DFT results

r²SCAN+rVV10 predicts that Tl$_{3}$PmCl$_{6}$ (thallium promethium chloride) (P2$_{1}$/c) has a density of 5.15 g/cm³ and an energy above competing phases of 53 meV/atom.

HSE gives YUO$_{4}$ (yttrium uranium oxide) (I4$_{1}$/amd) a calculated band gap of 2.62 eV.

r²SCAN+rVV10 predicts that BiAlSe$_{3}$ (bismuth aluminum selenide) (Ama2) has a density of 5.38 g/cm³, an energy above competing phases of 32 meV/atom and a cohesive energy of 3.56 eV/atom.

r²SCAN gives the (010) face of ThZrO$_{4}$ (thorium zirconium oxide) (C2/c) a surface energy of 1.10 J/m2.